{"formula": "Pb4Se2STe", "sg": "Cmmm", "xc": "MACE-MPA-0 (machine-learned potential)", "shear modulus (VRH average) [GPa]": 21.71, "VRH-averaged elastic modulus E [GPa]": 55.69, "maximum zone-centre vibrational frequency of the computational cell [1/cm]": 162.3, "Poisson's ratio (Hill)": 0.283, "longitudinal sound velocity vl (polycrystalline) [km/s]": 3.045, "transverse acoustic velocity vT in polycrystalline form [km/s]": 1.675}
{"formula": "Ni2HfP2", "sg": "P-3m1", "xc": "MACE-MPA-0 (machine-learned potential)", "shear modulus (VRH average) [GPa]": 73.24, "VRH-averaged elastic modulus E [GPa]": 190.2, "C11 [GPa]": 257.5, "C12 [GPa]": 104.3, "C13 [GPa]": 102.7, "C33 [GPa]": 281.8}
{"formula": "SrMgIrGa", "sg": "R3m", "xc": "MACE-MPA-0 (machine-learned potential)", "shear modulus (VRH average) [GPa]": 20.64, "VRH-averaged elastic modulus E [GPa]": 53.35, "C11 [GPa]": 114.0, "C12 [GPa]": 46.43, "C13 [GPa]": 26.18, "C33 [GPa]": 35.97}
{"formula": "Ga4Ca5SrAs8", "sg": "C2", "xc": "PET-MAD-S 1.6 (machine-learned potential)", "shear modulus (VRH average) [GPa]": 28.24, "VRH-averaged elastic modulus E [GPa]": 71.10, "maximum zone-centre vibrational frequency of the computational cell [1/cm]": 256.9, "mixing energy relative to Ca3Ga2As4 and Sr3Ga2As4 in the C2/c structure [meV atom⁻¹]": 14.50, "Poisson's ratio (Hill)": 0.259, "longitudinal sound velocity vl (polycrystalline) [km/s]": 4.473}
{"formula": "V2TaHfC4", "sg": "Cmmm", "xc": "SevenNet-l3i5 (machine-learned potential)", "shear modulus (VRH average) [GPa]": 153.9, "VRH-averaged elastic modulus E [GPa]": 389.7, "Poisson's ratio (Hill)": 0.266, "longitudinal sound velocity vl (polycrystalline) [km/s]": 6.980, "transverse acoustic velocity vT in polycrystalline form [km/s]": 3.943, "Debye temperature derived from elastic moduli [K]": 592.9}
{"formula": "ZrSi2C3", "sg": "Imm2", "xc": "PBEsol", "shear modulus (VRH average) [GPa]": 58.26, "VRH-averaged elastic modulus E [GPa]": 158.3, "Poisson's ratio (Hill)": 0.358, "longitudinal sound velocity vl (polycrystalline) [km/s]": 7.920, "transverse acoustic velocity vT in polycrystalline form [km/s]": 3.719}
{"formula": "ZnAgCuGeS4", "sg": "I-4", "xc": "PET-OMAD-S (machine-learned potential)", "shear modulus (VRH average) [GPa]": 26.34, "VRH-averaged elastic modulus E [GPa]": 70.77, "C11 [GPa]": 95.04, "C12 [GPa]": 64.58, "C13 [GPa]": 64.76, "C33 [GPa]": 101.2}
{"formula": "SnAg2MgS4", "sg": "I-42m", "xc": "PET-OMAD-S (machine-learned potential)", "shear modulus (VRH average) [GPa]": 17.56, "VRH-averaged elastic modulus E [GPa]": 47.76, "C11 [GPa]": 69.65, "C12 [GPa]": 50.20, "C13 [GPa]": 49.73, "C33 [GPa]": 72.76}
{"formula": "AlInNa2Se2S2", "sg": "C2", "xc": "PET-OMAD-S (machine-learned potential)", "shear modulus (VRH average) [GPa]": 8.08, "VRH-averaged elastic modulus E [GPa]": 22.00, "maximum zone-centre vibrational frequency of the computational cell [1/cm]": 437.2, "mixing energy relative to Na2InAlSe4 and Na2InAlS4 in the I-4 structure [meV atom⁻¹]": 2.069, "Poisson's ratio (Hill)": 0.361, "longitudinal sound velocity vl (polycrystalline) [km/s]": 3.360}
{"formula": "Sn2CdPbSe4", "sg": "Pmmm", "xc": "PBEsol", "shear modulus (VRH average) [GPa]": 26.36, "VRH-averaged elastic modulus E [GPa]": 68.73, "Poisson's ratio (Hill)": 0.304, "longitudinal sound velocity vl (polycrystalline) [km/s]": 3.648, "transverse acoustic velocity vT in polycrystalline form [km/s]": 1.937, "Debye temperature derived from elastic moduli [K]": 218.1}
{"formula": "Ca2Sn3", "sg": "Immm", "xc": "MACE-MPA-0 (machine-learned potential)", "shear modulus (VRH average) [GPa]": 18.66, "VRH-averaged elastic modulus E [GPa]": 47.66, "Poisson's ratio (Hill)": 0.277, "longitudinal sound velocity vl (polycrystalline) [km/s]": 3.524, "transverse acoustic velocity vT in polycrystalline form [km/s]": 1.958, "Debye temperature derived from elastic moduli [K]": 209.5}
{"formula": "ZnHgCd2Se4", "sg": "Cm", "xc": "PET-OMat-S (machine-learned potential)", "shear modulus (VRH average) [GPa]": 17.25, "VRH-averaged elastic modulus E [GPa]": 45.97, "Poisson's ratio (Hill)": 0.332, "longitudinal sound velocity vl (polycrystalline) [km/s]": 3.415, "transverse acoustic velocity vT in polycrystalline form [km/s]": 1.712, "Debye temperature derived from elastic moduli [K]": 187.3}
{"formula": "PtHfSi", "sg": "Pnma", "xc": "PET-OMAD-S (machine-learned potential)", "shear modulus (VRH average) [GPa]": 93.21, "VRH-averaged elastic modulus E [GPa]": 239.9, "Poisson's ratio (Hill)": 0.287, "longitudinal sound velocity vl (polycrystalline) [km/s]": 4.704, "transverse acoustic velocity vT in polycrystalline form [km/s]": 2.572, "Debye temperature derived from elastic moduli [K]": 340.4}
{"formula": "Au2BeSiSe4", "sg": "I-42m", "xc": "PET-OMAD-S (machine-learned potential)", "shear modulus (VRH average) [GPa]": 25.17, "VRH-averaged elastic modulus E [GPa]": 67.57, "C11 [GPa]": 85.99, "C12 [GPa]": 55.16, "C13 [GPa]": 65.12, "C33 [GPa]": 112.8}
{"formula": "HgMg3Te4", "sg": "Pm", "xc": "SevenNet-l3i5 (machine-learned potential)", "shear modulus (VRH average) [GPa]": 10.68, "VRH-averaged elastic modulus E [GPa]": 28.76, "Poisson's ratio (Hill)": 0.347, "longitudinal sound velocity vl (polycrystalline) [km/s]": 3.142, "transverse acoustic velocity vT in polycrystalline form [km/s]": 1.523, "Debye temperature derived from elastic moduli [K]": 155.3}
{"formula": "InCu3C", "sg": "Pm-3m", "xc": "SevenNet-l3i5 (machine-learned potential)", "shear modulus (VRH average) [GPa]": 17.83, "VRH-averaged elastic modulus E [GPa]": 51.30, "C11 [GPa]": 215.6, "C12 [GPa]": 100.8, "C44 [GPa]": 5.88, "Poisson's ratio (Hill)": 0.439}
{"formula": "InAl5SbAs5", "sg": "Cm", "xc": "PBEsol", "shear modulus (VRH average) [GPa]": 30.83, "VRH-averaged elastic modulus E [GPa]": 78.88, "maximum zone-centre vibrational frequency of the computational cell [1/cm]": 372.1, "mixing energy relative to In6SbAs5 and Al6SbAs5 in the Cm structure [meV atom⁻¹]": 6.036, "Poisson's ratio (Hill)": 0.279, "Vickers hardness predicted by an empirical model [GPa]": 4.656}
{"formula": "Ta4CSb2P", "sg": "P-3m1", "xc": "PET-OMat-S (machine-learned potential)", "shear modulus (VRH average) [GPa]": 61.44, "VRH-averaged elastic modulus E [GPa]": 163.9, "C11 [GPa]": 216.7, "C12 [GPa]": 117.9, "C13 [GPa]": 146.2, "C33 [GPa]": 232.9}
{"formula": "Mo6PtAg", "sg": "Pm-3", "xc": "EAM (force field)", "shear modulus (VRH average) [GPa]": 110.0, "VRH-averaged elastic modulus E [GPa]": 285.7, "C11 [GPa]": 423.6, "C12 [GPa]": 143.6, "C44 [GPa]": 93.49, "Poisson's ratio (Hill)": 0.299}
{"formula": "CuPdSbO", "sg": "P4/nmm", "xc": "MACE-MPA-0 (machine-learned potential)", "shear modulus (VRH average) [GPa]": 21.12, "VRH-averaged elastic modulus E [GPa]": 56.69, "C11 [GPa]": 129.9, "C12 [GPa]": 73.97, "C13 [GPa]": 38.53, "C33 [GPa]": 54.18}
{"formula": "Ni6In2N", "sg": "Fm-3m", "xc": "HSE06", "shear modulus (VRH average) [GPa]": 55.83, "VRH-averaged elastic modulus E [GPa]": 150.3, "C11 [GPa]": 206.3, "C12 [GPa]": 141.6, "C44 [GPa]": 80.44, "Poisson's ratio (Hill)": 0.346}
{"formula": "Ca3S2BrCl", "sg": "Cm", "xc": "PET-OMat-S (machine-learned potential)", "shear modulus (VRH average) [GPa]": 16.46, "VRH-averaged elastic modulus E [GPa]": 41.59, "Poisson's ratio (Hill)": 0.263, "longitudinal sound velocity vl (polycrystalline) [km/s]": 4.490, "transverse acoustic velocity vT in polycrystalline form [km/s]": 2.545, "Debye temperature derived from elastic moduli [K]": 277.5}
{"formula": "AlZr5", "sg": "Cmmm", "xc": "PET-MAD-S 1.6 (machine-learned potential)", "shear modulus (VRH average) [GPa]": 27.07, "VRH-averaged elastic modulus E [GPa]": 73.35, "maximum zone-centre vibrational frequency of the computational cell [1/cm]": 236.6, "Poisson's ratio (Hill)": 0.355, "longitudinal sound velocity vl (polycrystalline) [km/s]": 4.447, "transverse acoustic velocity vT in polycrystalline form [km/s]": 2.110}
{"formula": "BaSrPt2Ge6", "sg": "Amm2", "xc": "MACE-MPA-0 (machine-learned potential)", "shear modulus (VRH average) [GPa]": 32.34, "VRH-averaged elastic modulus E [GPa]": 84.50, "maximum zone-centre vibrational frequency of the computational cell [1/cm]": 205.1, "mixing energy relative to BaPtGe3 and SrPtGe3 in the I4mm structure [meV atom⁻¹]": 0.227, "Poisson's ratio (Hill)": 0.306, "longitudinal sound velocity vl (polycrystalline) [km/s]": 3.797}
{"formula": "Zn2CdMgS4", "sg": "I-42m", "xc": "PET-MAD-S 1.6+D3(BJ) (machine-learned potential)", "shear modulus (VRH average) [GPa]": 24.39, "VRH-averaged elastic modulus E [GPa]": 65.46, "C11 [GPa]": 86.41, "C12 [GPa]": 59.23, "C13 [GPa]": 59.89, "C33 [GPa]": 91.49}
{"formula": "BaSrAs2", "sg": "P-6m2", "xc": "PET-OMAD-S (machine-learned potential)", "shear modulus (VRH average) [GPa]": 19.66, "VRH-averaged elastic modulus E [GPa]": 49.82, "C11 [GPa]": 64.04, "C12 [GPa]": 31.31, "C13 [GPa]": 20.04, "C33 [GPa]": 54.11}
{"formula": "Ti5Ga", "sg": "Cmmm", "xc": "SevenNet-0 (machine-learned potential)", "remark": "doubtful: it relaxed to a cell whose proportions differ from the given one's by over 8%", "shear modulus (VRH average) [GPa]": 10.58, "VRH-averaged elastic modulus E [GPa]": 30.79, "Poisson's ratio (Hill)": 0.456, "longitudinal sound velocity vl (polycrystalline) [km/s]": 5.030, "transverse acoustic velocity vT in polycrystalline form [km/s]": 1.437, "Debye temperature derived from elastic moduli [K]": 190.8}
{"formula": "LaH2I", "sg": "P-3m1", "xc": "rVV10", "shear modulus (VRH average) [GPa]": 19.83, "VRH-averaged elastic modulus E [GPa]": 50.01, "C11 [GPa]": 96.06, "C12 [GPa]": 27.07, "C13 [GPa]": 10.51}
{"formula": "Au2YSi2", "sg": "I4/mmm", "xc": "PET-OMAD-S (machine-learned potential)", "shear modulus (VRH average) [GPa]": 45.38, "VRH-averaged elastic modulus E [GPa]": 121.2, "C11 [GPa]": 180.1, "C12 [GPa]": 70.39, "C13 [GPa]": 103.1, "C33 [GPa]": 199.9}
{"formula": "SnCdAgCuS4", "sg": "I-4", "xc": "PBEsol", "shear modulus (VRH average) [GPa]": 20.23, "VRH-averaged elastic modulus E [GPa]": 55.24, "maximum zone-centre vibrational frequency of the computational cell [1/cm]": 329.7, "mixing energy relative to Cu2CdSnS4 and Ag2CdSnS4 in the I-42m structure [meV atom⁻¹]": -2.516, "Poisson's ratio (Hill)": 0.365, "longitudinal sound velocity vl (polycrystalline) [km/s]": 4.380}
{"formula": "AgAuCaSiGe", "sg": "C2221", "xc": "PET-MAD-S 1.6 (machine-learned potential)", "shear modulus (VRH average) [GPa]": 34.45, "VRH-averaged elastic modulus E [GPa]": 90.90, "maximum zone-centre vibrational frequency of the computational cell [1/cm]": 366.4, "mixing energy relative to CaAuAgGe2 and CaAuAgSi2 in the I-4m2 structure [meV atom⁻¹]": 0.539, "Poisson's ratio (Hill)": 0.319, "longitudinal sound velocity vl (polycrystalline) [km/s]": 4.144}
{"formula": "PbGeTeO6", "sg": "P312", "xc": "SevenNet-0 (machine-learned potential)", "shear modulus (VRH average) [GPa]": 40.87, "VRH-averaged elastic modulus E [GPa]": 107.3, "C11 [GPa]": 199.4, "C12 [GPa]": 91.65, "C13 [GPa]": 54.95, "C33 [GPa]": 110.0}